DFT results

Within PBEsol, the solute element Cd at the (111)-oriented free surface of Ni (Fm-3m, No. 225) (unreconstructed stepped (332) slab, type-B close-packed step edge with a triangular microfacet, terraces 11.3 Å across, 7.3 Å of step per Cd atom) (remark: not checked against measurements) is found to have a step-edge binding energy Eb (most favourable terrace site to most favourable step site, positive for attraction to the step) of 0.37 eV, a change in step formation energy per unit length when Cd moves from a terrace site to a step site of -50 meV/Å, a log10 enrichment factor of the preferred step site over the preferred terrace site from dilute-limit Boltzmann statistics at 25 °C of 6.2, a log10 enrichment factor of the preferred step site over the preferred terrace site from dilute-limit Boltzmann statistics at 200 °C of 3.9 and a log10 enrichment factor of the preferred step site over the preferred terrace site from dilute-limit Boltzmann statistics at 400 °C of 2.8.